DFT results

crystal; symmetry; method; atomic volume [Å³/atom]
SnIn2SbTe4; P2/m; r2SCAN+rVV10; 30.8